Simulation summary

bare Ru(0001) versus amorphous SiO2 with 4.1 OH per nm², initial uptake of RuO4 after the inhibitor 1,2,4-triazole (100 Pa; a layer with a one-molecule gap in each cell wherever it stays), precursor at 10 Pa / transition-state theory on optB88-vdW//r2SCAN+rVV10 (no better than guessing on published processes) (remark: r2SCAN+rVV10 missed its lab check on sticking probabilities; first steps on ideal surfaces, not a film's selectivity; one patch of a glass that a learned potential made; the limits are for a further step that takes 1 s or no time; the slab has a lower form; this approach missed its lab check on selectivity; uptake on Ru(0001) may be too high) / lower bound on the uptake rate on Ru(0001) relative to that on SiO$_2$ at 150 °C, as log10: 10.1 / lower bound on the uptake rate on Ru(0001) relative to that on SiO$_2$ at 250 °C, as log10: 9.0 / upper limit of the log10 uptake-rate ratio Ru(0001)/SiO$_2$ at 150 °C: 22.2 / upper limit of the log10 uptake-rate ratio Ru(0001)/SiO$_2$ at 250 °C: 21.1